Relaxed structures from a DFT study of Mg on Al's site next to Zn on Al's site in AlN (P63mc)

They can include metastable forms and reference structures, such as a clean host or a free molecule. Learned potentials proposed many of the starting structures, and made any amorphous part.

A periodic cell (Al148MgN150Zn, charge +1, net moment 3 μB), relaxed in DD-r2SCAN (23.6% exact exchange):
300
Lattice="15.468 0 0 -7.734 13.3956 0 0 0 14.8518" pbc="T T T"
Al -0.001 1.787 0.001
Al 3.091 1.785 0.001
Al 6.186 1.78 0.004
Al 9.281 1.781 0.004
Al 12.374 1.784 0.003
Al -1.546 4.464 0.001
Al 1.544 4.464 0.001
Al 4.635 4.461 0.002
Al 7.735 4.454 0.013
Al 10.829 4.457 0.006
Al 0.001 7.146 0.001
Al 3.088 7.146 0.002
Al 6.18 7.15 0.014
Al 9.285 7.147 0.006
Al -3.084 7.15 0.002
Al -4.629 9.83 0.002
Al -1.543 9.826 0
Al 1.546 9.825 0.002
Al 4.635 9.827 0.002
Al 7.729 9.832 0.003
Al -6.187 12.506 0
Al -3.092 12.503 0.001
Al 0 12.501 0.002
Al 3.092 12.502 0.003
Al 6.185 12.506 0.002
N -0.001 1.787 1.89
N 3.092 1.786 1.89
N 6.187 1.786 1.892
N 9.28 1.788 1.894
N 12.372 1.787 1.892
N -1.548 4.466 1.889
N 1.545 4.465 1.891
N 4.638 4.463 1.89
N 7.733 4.469 1.902
N 10.826 4.468 1.894
N -3.093 7.146 1.889
N 0 7.146 1.889
N 3.093 7.145 1.891
N 6.191 7.143 1.905
N 9.283 7.147 1.892
N -4.639 9.826 1.887
N -1.545 9.825 1.889
N 1.548 9.824 1.891
N 4.64 9.825 1.891
N 7.736 9.826 1.889
N -6.187 12.505 1.888
N -3.092 12.504 1.889
N 0.001 12.503 1.892
N 3.093 12.503 1.892
N 6.186 12.504 1.891
Al 1.545 0.894 2.474
Al 4.638 0.892 2.474
Al 7.733 0.891 2.477
Al 10.828 0.893 2.476
Al 13.92 0.895 2.475
Al -0.002 3.572 2.475
Al 3.088 3.569 2.474
Al 6.181 3.568 2.472
Al 9.283 3.57 2.477
Al 12.376 3.572 2.476
Al 4.632 6.246 2.466
Al -1.544 6.251 2.473
Al 1.544 6.25 2.473
Al 7.744 6.254 2.481
Al 10.833 6.253 2.479
Al -3.09 8.934 2.473
Al 0.001 8.932 2.474
Al 3.092 8.932 2.474
Al 6.188 8.94 2.467
Al 9.285 8.938 2.475
Al -4.639 11.615 2.472
Al -1.546 11.61 2.474
Al 1.546 11.61 2.476
Al 4.64 11.613 2.475
Al 7.735 11.616 2.473
N 1.544 0.895 4.364
N 4.638 0.895 4.363
N 7.733 0.894 4.367
N 10.825 0.894 4.367
N 13.919 0.895 4.364
N -0.003 3.572 4.365
N 3.089 3.571 4.365
N 6.18 3.571 4.363
N 9.277 3.574 4.37
N 12.372 3.574 4.366
N 1.547 6.25 4.363
N 4.637 6.245 4.359
N -1.542 6.251 4.361
N 7.749 6.258 4.39
N 10.834 6.254 4.368
N -3.09 8.934 4.361
N 0.003 8.931 4.364
N 3.097 8.929 4.366
N 6.19 8.936 4.36
N 9.285 8.944 4.362
N -4.639 11.618 4.359
N -1.545 11.611 4.364
N 1.547 11.609 4.366
N 4.64 11.61 4.366
N 7.733 11.615 4.363
Al -0.003 1.787 4.949
Al 3.09 1.783 4.948
Al 6.183 1.78 4.948
Al 12.373 1.787 4.949
Al -1.548 4.467 4.949
Al 1.542 4.464 4.948
Al 4.631 4.458 4.946
Al 7.724 4.458 4.927
Al 10.829 4.467 4.949
Al 0.002 7.146 4.946
Al 3.088 7.144 4.942
Al 6.183 7.145 4.88
Al -3.081 7.15 4.946
Al -4.629 9.837 4.946
Al -1.543 9.827 4.949
Al 1.547 9.824 4.949
Al 4.639 9.826 4.944
Al 7.738 9.834 4.943
Al -6.186 12.507 4.948
Al -3.091 12.505 4.947
Al 0 12.502 4.95
Al 3.092 12.503 4.947
Al 6.186 12.507 4.947
Al 9.279 1.783 4.95
Al 9.309 7.17 4.961
N -0.004 1.786 6.84
N 3.089 1.782 6.84
N 6.178 1.77 6.838
N 9.278 1.781 6.843
N 12.371 1.785 6.839
N 7.701 4.366 6.834
N -1.549 4.467 6.841
N 1.542 4.464 6.84
N 4.627 4.452 6.842
N 10.824 4.462 6.838
N 0.008 7.148 6.835
N 3.086 7.143 6.835
N -3.06 7.155 6.831
N 6.051 7.208 6.797
N -1.537 9.828 6.84
N 1.552 9.823 6.84
N 4.643 9.82 6.84
N 7.735 9.84 6.833
N -4.613 9.856 6.831
N -6.185 12.507 6.84
N -3.086 12.507 6.836
N 0.003 12.502 6.84
N 3.093 12.5 6.839
N 6.184 12.506 6.838
N 9.389 7.229 6.852
Al 1.541 0.895 7.426
Al 4.632 0.885 7.425
Al 7.729 0.887 7.427
Al 10.831 0.888 7.426
Al 13.919 0.896 7.424
Al 6.144 3.534 7.442
Al -0.005 3.57 7.426
Al 3.074 3.558 7.427
Al 9.304 3.554 7.445
Al 12.379 3.568 7.427
Al 1.535 6.247 7.425
Al 4.577 6.208 7.449
Zn 7.852 6.229 7.357
Al 10.89 6.246 7.431
Al -1.531 6.252 7.427
Al -3.084 8.939 7.423
Al 0.003 8.932 7.424
Al 3.091 8.929 7.427
Al 9.308 9.001 7.431
Al -4.63 11.628 7.427
Al -1.544 11.611 7.424
Al 1.546 11.608 7.424
Al 4.64 11.619 7.425
Al 7.735 11.63 7.427
Al 6.204 8.993 7.454
N 1.542 0.896 9.316
N 4.633 0.888 9.316
N 7.732 0.888 9.319
N 10.827 0.887 9.316
N 13.919 0.893 9.314
N 6.154 3.532 9.324
N 12.386 3.547 9.316
N -0.001 3.569 9.316
N 3.083 3.566 9.318
N 9.279 3.561 9.327
N -1.52 6.249 9.317
N 1.541 6.248 9.314
N 4.594 6.238 9.32
N 10.944 6.178 9.298
N -3.092 8.932 9.317
N 0.003 8.931 9.316
N 3.093 8.929 9.318
N 6.183 8.935 9.326
N 9.276 9.074 9.299
N -4.63 11.636 9.317
N -1.545 11.61 9.316
N 1.547 11.608 9.316
N 4.637 11.61 9.315
N 7.718 11.636 9.316
N 7.572 6.151 9.383
Mg 9.298 7.158 9.714
Al -0.004 1.785 9.9
Al 3.087 1.78 9.902
Al 6.174 1.755 9.909
Al 9.283 1.768 9.906
Al 12.377 1.775 9.903
Al 4.622 4.449 9.913
Al 7.702 4.369 9.918
Al 10.85 4.444 9.901
Al -1.546 4.462 9.897
Al 1.539 4.462 9.902
Al -3.066 7.138 9.895
Al 0.005 7.147 9.903
Al 3.063 7.147 9.909
Al 6.092 7.161 9.911
Al -1.544 9.824 9.899
Al 1.544 9.826 9.902
Al 4.628 9.834 9.908
Al -4.63 9.853 9.896
Al 7.731 9.859 9.906
Al -6.188 12.508 9.898
Al -3.088 12.506 9.903
Al 0.001 12.497 9.902
Al 3.09 12.5 9.903
Al 6.179 12.513 9.903
N -0.003 1.785 11.792
N 3.093 1.785 11.793
N 6.186 1.778 11.798
N 9.28 1.782 11.796
N 12.373 1.779 11.794
N 7.728 4.45 11.799
N -1.548 4.464 11.792
N 1.545 4.466 11.793
N 4.638 4.463 11.8
N 10.831 4.451 11.796
N -3.08 7.147 11.792
N 0.006 7.147 11.794
N 3.089 7.146 11.797
N 6.176 7.145 11.792
N -4.631 9.835 11.793
N -1.543 9.825 11.791
N 1.548 9.824 11.792
N 4.639 9.823 11.795
N 7.724 9.836 11.798
N -6.188 12.503 11.792
N -3.088 12.505 11.795
N 0.002 12.501 11.793
N 3.092 12.5 11.793
N 6.18 12.506 11.794
N 9.279 7.144 11.984
Al 1.544 0.895 12.376
Al 4.637 0.89 12.382
Al 7.734 0.886 12.382
Al 10.828 0.888 12.381
Al 13.92 0.894 12.38
Al -0.001 3.57 12.376
Al 3.085 3.567 12.38
Al 6.172 3.553 12.388
Al 9.288 3.56 12.386
Al 12.384 3.559 12.379
Al -1.532 6.249 12.376
Al 1.543 6.249 12.382
Al 4.619 6.245 12.387
Al 7.665 6.208 12.401
Al 10.899 6.212 12.386
Al -3.086 8.934 12.376
Al 0.002 8.932 12.377
Al 3.089 8.933 12.381
Al 6.183 8.941 12.385
Al 9.284 9.012 12.387
Al -4.635 11.624 12.377
Al -1.544 11.609 12.378
Al 1.546 11.608 12.379
Al 4.637 11.613 12.381
Al 7.727 11.627 12.379
N 1.545 0.894 14.266
N 4.639 0.894 14.27
N 7.734 0.892 14.271
N 10.827 0.893 14.27
N 13.92 0.894 14.269
N -0.001 3.572 14.266
N 3.092 3.572 14.268
N 6.188 3.572 14.274
N 9.279 3.572 14.273
N 12.374 3.572 14.269
N -1.546 6.251 14.267
N 1.547 6.25 14.27
N 4.642 6.252 14.273
N 7.733 6.25 14.274
N 10.829 6.251 14.268
N -3.092 8.932 14.266
N 0.001 8.931 14.267
N 3.093 8.93 14.27
N 6.187 8.928 14.272
N 9.281 8.932 14.268
N -4.641 11.612 14.266
N -1.546 11.61 14.267
N 1.547 11.609 14.269
N 4.64 11.61 14.269
N 7.733 11.612 14.268

A periodic cell (Al148MgN150Zn, net moment 2 μB), relaxed in DD-r2SCAN (23.6% exact exchange):
300
Lattice="15.468 0 0 -7.734 13.3956 0 0 0 14.8518" pbc="T T T"
Al 0 1.787 0
Al 3.092 1.786 0.001
Al 6.185 1.782 0.003
Al 9.279 1.782 0.001
Al 12.374 1.784 0
Al 1.545 4.465 0.001
Al 4.637 4.464 0.004
Al 7.729 4.46 0.009
Al 10.83 4.46 0
Al -0.002 7.145 -0.001
Al 3.088 7.146 0.003
Al 6.179 7.144 0.009
Al 1.543 9.824 0.001
Al 4.635 9.825 0.001
Al 7.73 9.829 0
Al -3.095 12.503 -0.001
Al -0.002 12.501 0.001
Al 3.091 12.502 0.001
Al 6.185 12.505 0
N 0 1.787 1.891
N 3.093 1.788 1.892
N 6.186 1.784 1.893
N 9.28 1.781 1.89
N 12.374 1.784 1.89
N -1.545 4.464 1.889
N 1.547 4.465 1.892
N 4.639 4.465 1.894
N 7.732 4.461 1.901
N 10.829 4.459 1.89
N -3.09 7.146 1.889
N 0 7.145 1.89
N 3.091 7.146 1.893
N 6.182 7.146 1.901
N 9.277 7.143 1.892
N -4.638 9.828 1.889
N -1.546 9.825 1.888
N 1.545 9.824 1.892
N 4.635 9.826 1.89
N 7.728 9.83 1.89
N -6.188 12.506 1.889
N -3.093 12.504 1.89
N -0.001 12.502 1.892
N 3.091 12.502 1.891
N 6.184 12.505 1.89
Al 1.546 0.895 2.475
Al 4.639 0.893 2.475
Al 7.733 0.891 2.476
Al 10.828 0.891 2.474
Al 13.921 0.894 2.474
Al 0 3.572 2.475
Al 3.092 3.572 2.478
Al 6.183 3.569 2.476
Al 9.283 3.566 2.47
Al 12.378 3.569 2.472
Al -1.544 6.25 2.47
Al 7.729 6.249 2.468
Al 10.832 6.247 2.453
Al 1.545 6.252 2.475
Al 4.635 6.251 2.476
Al -3.092 8.932 2.467
Al -0.002 8.931 2.474
Al 3.091 8.932 2.476
Al 6.182 8.937 2.47
Al 9.279 8.937 2.453
Al -4.641 11.614 2.47
Al -1.548 11.609 2.474
Al 1.545 11.609 2.475
Al 4.638 11.612 2.474
Al 7.732 11.616 2.472
N 10.833 6.245 4.349
N 9.278 8.94 4.349
N 1.548 0.896 4.366
N 4.639 0.893 4.365
N 7.734 0.892 4.367
N 10.829 0.891 4.363
N 13.923 0.895 4.363
N 0.002 3.573 4.366
N 3.095 3.574 4.369
N 6.185 3.57 4.366
N 9.287 3.564 4.356
N 12.38 3.569 4.361
N -1.544 6.249 4.36
N 1.546 6.252 4.365
N 4.636 6.252 4.366
N 7.73 6.25 4.381
N -3.094 8.931 4.357
N -0.002 8.931 4.364
N 3.092 8.933 4.367
N 6.183 8.941 4.356
N -4.642 11.615 4.36
N -1.548 11.609 4.364
N 1.545 11.61 4.366
N 4.639 11.613 4.363
N 7.733 11.618 4.361
Al 0 1.787 4.95
Al 12.376 1.784 4.948
Al 7.741 4.447 4.939
Al -1.545 4.464 4.949
Al 10.832 4.456 4.938
Al -3.088 7.145 4.933
Al 0 7.145 4.947
Al 9.288 7.15 4.872
Al 6.174 7.161 4.939
Al -4.638 9.829 4.933
Al -1.548 9.823 4.949
Al 7.727 9.834 4.938
Al -6.188 12.506 4.949
Al -3.094 12.503 4.947
Al 3.092 12.503 4.949
Al 6.185 12.507 4.948
Al 3.094 1.787 4.951
Al 6.187 1.782 4.95
Al 9.284 1.78 4.952
Al 1.547 4.467 4.951
Al 4.642 4.467 4.952
Al 3.089 7.147 4.95
Al 1.544 9.824 4.951
Al 4.636 9.831 4.952
Al -0.002 12.501 4.951
N 0.001 1.788 6.841
N 3.095 1.789 6.842
N 6.184 1.772 6.84
N 9.29 1.765 6.842
N 12.377 1.779 6.837
N 7.759 4.362 6.823
N 10.837 4.441 6.824
N -1.545 4.464 6.841
N 1.549 4.467 6.842
N 4.648 4.471 6.846
N -3.079 7.148 6.819
N 0 7.147 6.836
N 3.079 7.15 6.84
N 6.109 7.219 6.823
N 9.445 7.24 6.792
N -4.63 9.836 6.819
N -1.55 9.823 6.84
N 1.541 9.825 6.841
N 4.626 9.843 6.842
N 7.717 9.845 6.824
N -6.188 12.506 6.841
N -3.092 12.503 6.836
N -0.002 12.499 6.841
N 3.089 12.501 6.84
N 6.181 12.51 6.837
Al 1.547 0.897 7.427
Al 4.637 0.889 7.427
Al 7.736 0.887 7.426
Al 10.833 0.884 7.427
Al 13.923 0.895 7.427
Al 9.305 3.543 7.434
Al 0.003 3.572 7.427
Al 3.095 3.574 7.427
Al 6.182 3.551 7.43
Al 12.385 3.557 7.429
Al -1.535 6.249 7.429
Zn 7.647 6.202 7.352
Al 1.541 6.252 7.427
Al 4.619 6.259 7.43
Al -3.096 8.93 7.426
Al -0.003 8.931 7.426
Al 3.088 8.937 7.426
Al 6.173 8.967 7.435
Al -4.637 11.622 7.429
Al -1.548 11.608 7.426
Al 1.544 11.609 7.426
Al 4.635 11.621 7.427
Al 7.726 11.628 7.429
Al 10.909 6.194 7.454
Al 9.271 9.031 7.454
N 1.547 0.899 9.317
N 4.638 0.892 9.317
N 7.734 0.888 9.319
N 10.831 0.886 9.319
N 13.922 0.895 9.317
N 6.173 3.547 9.318
N 12.39 3.545 9.317
N 0.004 3.571 9.317
N 3.093 3.573 9.318
N 9.289 3.557 9.325
N -1.521 6.25 9.315
N 10.948 6.172 9.28
N 1.544 6.251 9.317
N 4.611 6.253 9.318
N -3.099 8.928 9.315
N -0.002 8.931 9.317
N 3.089 8.934 9.319
N 6.177 8.947 9.325
N 9.272 9.076 9.28
N -4.63 11.634 9.315
N -1.548 11.609 9.317
N 1.545 11.609 9.317
N 4.635 11.617 9.319
N 7.718 11.638 9.317
N 7.605 6.178 9.401
Al 0 1.787 9.902
Al 3.093 1.787 9.902
Al 6.181 1.768 9.906
Al 9.286 1.772 9.907
Al 12.379 1.776 9.907
Al 7.725 4.384 9.927
Al -1.545 4.463 9.899
Al 1.546 4.466 9.902
Al 4.637 4.464 9.905
Al 10.85 4.451 9.909
Al -3.077 7.13 9.901
Al 0.004 7.146 9.905
Al 3.074 7.149 9.906
Al 6.111 7.178 9.927
Mg 9.337 7.178 9.87
Al -4.645 9.846 9.901
Al -1.553 9.821 9.901
Al 1.541 9.826 9.903
Al 4.63 9.837 9.907
Al 7.732 9.852 9.909
Al -6.189 12.507 9.899
Al -3.091 12.507 9.905
Al -0.002 12.498 9.903
Al 3.089 12.501 9.905
Al 6.18 12.513 9.907
N -0.001 1.786 11.793
N 3.093 1.787 11.793
N 6.185 1.782 11.796
N 9.279 1.781 11.797
N 12.374 1.782 11.797
N -1.547 4.464 11.792
N 1.546 4.466 11.793
N 4.639 4.465 11.796
N 7.729 4.455 11.806
N 10.829 4.456 11.802
N -3.095 7.142 11.796
N -0.001 7.145 11.796
N 3.088 7.146 11.796
N 6.175 7.147 11.806
N -4.644 9.825 11.796
N -1.551 9.822 11.792
N 1.543 9.824 11.794
N 4.634 9.826 11.797
N 7.726 9.831 11.802
N -6.189 12.505 11.792
N -3.094 12.503 11.796
N -0.003 12.5 11.794
N 3.089 12.501 11.796
N 6.182 12.506 11.797
N 9.264 7.135 11.901
Al 1.546 0.894 12.376
Al 4.637 0.891 12.38
Al 7.732 0.889 12.38
Al 10.827 0.891 12.38
Al 13.921 0.894 12.38
Al -0.001 3.572 12.376
Al 3.09 3.571 12.378
Al 6.179 3.566 12.387
Al 9.286 3.568 12.385
Al 12.376 3.569 12.379
Al 4.63 6.249 12.387
Al 7.73 6.25 12.398
Al 10.818 6.249 12.385
Al -1.55 6.25 12.377
Al 1.542 6.251 12.38
Al -3.1 8.928 12.374
Al -0.005 8.93 12.377
Al 3.088 8.932 12.38
Al 6.185 8.938 12.385
Al 9.273 8.925 12.385
Al -4.643 11.609 12.377
Al -1.55 11.607 12.377
Al 1.543 11.609 12.379
Al 4.637 11.612 12.38
Al 7.731 11.614 12.379
N 1.546 0.895 14.267
N 4.638 0.893 14.27
N 7.731 0.891 14.27
N 10.826 0.892 14.27
N 13.921 0.894 14.27
N 0.001 3.572 14.267
N 3.092 3.572 14.269
N 6.182 3.568 14.275
N 9.278 3.569 14.275
N 12.377 3.568 14.27
N -1.545 6.25 14.268
N 7.715 6.241 14.292
N 10.834 6.244 14.284
N 1.545 6.251 14.27
N 4.633 6.25 14.275
N -3.095 8.93 14.268
N -0.002 8.931 14.268
N 3.09 8.931 14.27
N 6.182 8.931 14.275
N 9.277 8.941 14.284
N -4.642 11.613 14.268
N -1.548 11.609 14.268
N 1.544 11.609 14.269
N 4.638 11.611 14.27
N 7.731 11.615 14.27
Al -3.092 7.144 14.849
Al 9.276 7.143 14.833
Al -4.641 9.827 14.849
Al -1.549 9.823 14.849
Al -1.546 4.464 14.85
Al -6.189 12.505 14.85

A periodic cell (Al148MgN150Zn, charge -1, net moment 1 μB), relaxed in DD-r2SCAN (23.6% exact exchange):
300
Lattice="15.468 0 0 -7.734 13.3956 0 0 0 14.8518" pbc="T T T"
Al -0.001 1.786 0
Al 3.091 1.786 0.001
Al 6.185 1.784 0.003
Al 9.279 1.786 0.001
Al 12.373 1.786 0
Al 1.545 4.465 0.001
Al 4.637 4.464 0.003
Al 7.73 4.464 0.006
Al 3.09 7.145 0.003
Al 6.183 7.143 0.006
Al 1.544 9.824 0.001
Al 4.638 9.824 0.001
Al -0.002 12.502 0.001
Al 3.092 12.503 0.002
Al 6.186 12.503 0
N 0 1.787 1.89
N 3.092 1.787 1.891
N 6.187 1.785 1.892
N 9.28 1.784 1.889
N 12.374 1.785 1.889
N -1.546 4.465 1.887
N 1.546 4.465 1.891
N 4.638 4.465 1.892
N 7.732 4.465 1.896
N 10.828 4.462 1.887
N -3.09 7.146 1.885
N 0.001 7.146 1.888
N 3.092 7.146 1.892
N 6.185 7.145 1.896
N 9.279 7.144 1.878
N -4.638 9.827 1.885
N -1.545 9.825 1.887
N 1.546 9.824 1.892
N 4.637 9.825 1.889
N 7.73 9.827 1.887
N -6.188 12.505 1.887
N -3.093 12.504 1.888
N 0 12.503 1.892
N 3.092 12.503 1.891
N 6.185 12.504 1.889
Al 1.546 0.893 2.476
Al 4.64 0.894 2.476
Al 7.734 0.894 2.478
Al 10.827 0.894 2.476
Al 13.92 0.893 2.475
Al -0.001 3.573 2.476
Al 3.093 3.573 2.479
Al 6.186 3.573 2.479
Al 9.281 3.572 2.474
Al 12.374 3.573 2.473
Al -1.547 6.252 2.471
Al 1.546 6.252 2.476
Al 4.64 6.252 2.479
Al 7.738 6.254 2.484
Al 10.826 6.253 2.464
Al -3.094 8.931 2.469
Al -0.001 8.931 2.475
Al 3.093 8.931 2.478
Al 6.186 8.932 2.474
Al 9.28 8.93 2.464
Al -4.641 11.611 2.471
Al -1.548 11.61 2.475
Al 1.546 11.61 2.477
Al 4.64 11.61 2.476
Al 7.733 11.611 2.473
N 10.837 6.249 4.349
N 9.283 8.941 4.349
N 1.546 0.895 4.366
N 4.639 0.895 4.364
N 7.734 0.894 4.368
N 10.828 0.893 4.364
N 13.922 0.894 4.364
N 0.001 3.572 4.366
N 3.093 3.573 4.368
N 6.183 3.571 4.363
N 9.284 3.568 4.357
N 12.379 3.57 4.36
N -1.54 6.249 4.357
N 4.636 6.25 4.363
N 1.547 6.251 4.364
N 7.74 6.256 4.382
N -3.09 8.934 4.355
N 0.001 8.932 4.364
N 3.093 8.932 4.368
N 6.184 8.937 4.357
N -4.64 11.618 4.357
N -1.546 11.611 4.364
N 1.546 11.61 4.367
N 4.64 11.612 4.364
N 7.734 11.616 4.36
Al 10.828 4.466 4.944
Al -3.088 7.146 4.943
Al 0 7.144 4.95
Al -4.637 9.829 4.943
Al 7.734 9.825 4.944
Al -3.094 12.504 4.95
Al -0.001 1.787 4.951
Al 3.093 1.787 4.952
Al 6.186 1.787 4.955
Al 9.283 1.788 4.955
Al 12.374 1.787 4.95
Al -1.547 4.467 4.95
Al 1.546 4.466 4.952
Al 4.642 4.467 4.955
Al 7.737 4.458 4.962
Al 3.093 7.144 4.955
Al 6.182 7.152 4.962
Al 9.303 7.158 4.965
Al -1.548 9.824 4.951
Al 1.547 9.824 4.953
Al 4.642 9.826 4.955
Al -6.187 12.503 4.95
Al -0.001 12.504 4.953
Al 3.094 12.504 4.952
Al 6.187 12.504 4.95
N 0 1.787 6.841
N 3.091 1.786 6.843
N 6.178 1.77 6.842
N 9.29 1.769 6.844
N 12.377 1.783 6.839
N 7.735 4.357 6.83
N -1.544 4.464 6.841
N 1.545 4.464 6.843
N 4.636 4.464 6.846
N 10.833 4.452 6.825
N 0.006 7.146 6.838
N 3.075 7.146 6.842
N -3.055 7.151 6.822
N 6.093 7.201 6.831
N 9.403 7.216 6.826
N -1.541 9.828 6.84
N 1.546 9.826 6.843
N 4.63 9.842 6.844
N 7.725 9.836 6.825
N -4.616 9.854 6.822
N -6.187 12.507 6.841
N -3.09 12.508 6.838
N 0.001 12.502 6.843
N 3.092 12.503 6.841
N 6.185 12.508 6.839
Zn 7.763 6.269 7.325
Al 1.545 0.894 7.427
Al 4.637 0.89 7.427
Al 7.734 0.894 7.425
Al 10.832 0.89 7.427
Al 13.921 0.894 7.427
Al -0.001 3.572 7.427
Al 3.092 3.572 7.428
Al 6.184 3.56 7.428
Al 9.289 3.564 7.427
Al 12.374 3.571 7.427
Al 10.867 6.248 7.424
Al -1.538 6.253 7.428
Al 1.542 6.252 7.427
Al 4.628 6.256 7.428
Al -3.095 8.931 7.418
Al -0.001 8.93 7.425
Al 3.094 8.931 7.425
Al 6.183 8.943 7.427
Al 9.297 8.968 7.424
Al -4.635 11.618 7.428
Al -1.548 11.611 7.425
Al 1.547 11.61 7.425
Al 4.639 11.616 7.427
Al 7.732 11.611 7.427
N 1.544 0.897 9.318
N 4.635 0.89 9.319
N 7.733 0.889 9.32
N 10.83 0.886 9.32
N 13.921 0.894 9.318
N 6.163 3.539 9.321
N 12.389 3.545 9.317
N 0.002 3.569 9.318
N 3.088 3.57 9.32
N 9.286 3.557 9.324
N -1.517 6.249 9.318
N 1.541 6.249 9.319
N 4.599 6.248 9.321
N 10.954 6.176 9.27
N -3.093 8.932 9.313
N 0.001 8.932 9.318
N 3.089 8.933 9.32
N 6.176 8.944 9.324
N 9.278 9.08 9.27
N -4.628 11.638 9.318
N -1.546 11.611 9.318
N 1.546 11.61 9.318
N 4.635 11.617 9.32
N 7.717 11.637 9.317
N 7.589 6.169 9.437
Mg 9.324 7.17 9.833
Al -0.002 1.786 9.901
Al 3.091 1.785 9.901
Al 6.178 1.768 9.904
Al 9.286 1.777 9.903
Al 12.377 1.779 9.904
Al 7.715 4.384 9.918
Al -1.548 4.464 9.896
Al 1.543 4.465 9.901
Al 4.635 4.463 9.902
Al 10.847 4.461 9.894
Al -3.081 7.13 9.89
Al 0.003 7.146 9.904
Al 3.073 7.147 9.904
Al 6.107 7.17 9.918
Al -4.647 9.843 9.89
Al -1.552 9.821 9.898
Al 1.543 9.826 9.901
Al 4.634 9.834 9.903
Al 7.739 9.844 9.894
Al -6.189 12.503 9.896
Al -3.091 12.506 9.904
Al -0.001 12.5 9.901
Al 3.09 12.502 9.904
Al 6.181 12.51 9.904
N -0.002 1.786 11.794
N 3.092 1.785 11.794
N 6.183 1.78 11.797
N 9.279 1.78 11.796
N 12.373 1.782 11.797
N 7.727 4.449 11.805
N -1.547 4.464 11.792
N 1.544 4.465 11.794
N 4.636 4.464 11.797
N 10.829 4.456 11.795
N -3.093 7.143 11.791
N 0 7.146 11.796
N 3.085 7.146 11.797
N 6.169 7.148 11.805
N -4.642 9.827 11.791
N -1.548 9.824 11.791
N 1.543 9.825 11.794
N 4.634 9.827 11.796
N 7.726 9.83 11.795
N -6.19 12.504 11.792
N -3.093 12.503 11.796
N -0.002 12.501 11.794
N 3.09 12.501 11.796
N 6.182 12.505 11.797
N 9.264 7.136 11.886
Al 1.544 0.892 12.375
Al 4.637 0.89 12.38
Al 7.732 0.891 12.378
Al 10.826 0.892 12.379
Al 13.92 0.893 12.379
Al -0.003 3.572 12.375
Al 3.09 3.571 12.377
Al 6.179 3.566 12.384
Al 9.285 3.57 12.379
Al 12.372 3.572 12.374
Al 4.63 6.249 12.384
Al -1.552 6.252 12.373
Al 1.541 6.251 12.38
Al 7.731 6.25 12.383
Al 10.815 6.252 12.371
Al -3.101 8.927 12.368
Al -0.004 8.931 12.376
Al 3.09 8.932 12.378
Al 6.187 8.936 12.379
Al 9.274 8.921 12.371
Al -4.644 11.606 12.373
Al -1.549 11.607 12.376
Al 1.544 11.609 12.378
Al 4.638 11.611 12.379
Al 7.732 11.61 12.374
N 1.545 0.894 14.267
N 4.638 0.893 14.27
N 7.732 0.891 14.269
N 10.826 0.892 14.269
N 13.92 0.894 14.269
N -0.001 3.572 14.267
N 3.09 3.571 14.269
N 6.181 3.568 14.273
N 9.278 3.57 14.271
N 12.376 3.569 14.267
N 7.715 6.242 14.28
N 10.835 6.244 14.274
N -1.545 6.25 14.266
N 1.545 6.25 14.27
N 4.633 6.25 14.273
N -3.094 8.931 14.263
N -0.001 8.931 14.267
N 3.09 8.931 14.269
N 6.183 8.931 14.271
N 9.278 8.942 14.274
N -4.641 11.613 14.266
N -1.547 11.61 14.267
N 1.545 11.609 14.269
N 4.638 11.61 14.269
N 7.731 11.614 14.267
Al -1.548 4.465 14.849
Al 10.828 4.465 14.85
Al -3.095 7.143 14.846
Al 9.276 7.143 14.826
Al -4.643 9.824 14.846
Al -1.55 9.823 14.849
Al 7.733 9.826 14.85
Al -6.189 12.503 14.849
Al -0.002 7.145 14.85
Al -3.096 12.502 14.85
